{"compound": "silver gold scandium oxide AgAuSc₂O₄", "space_group": "#187", "method": "DFT (r2SCAN)", "formation energy from the elements [eV/atom]": -2.46}
{"compound": "sodium tantalum niobium oxide NaTaNb₁₂O₃₃", "space_group": "#38", "method": "DFT (r2SCAN)", "theoretical band gap [eV]": 2.17}